First-principles data

At the DFT (PBE) level, B2 MgSc shows a volume of 23.3 Å³/atom.

According to PBE+U, EuIr2Pb2 (P4/nmm) has a volume of 24.4 Å³/atom.